Calculated properties

Q: What does HSEsol give for Ag2ZnSnS4 (space group I-42m) (remark: without LO-TO splitting)?
A: The highest zone-center phonon is 354 cm-1.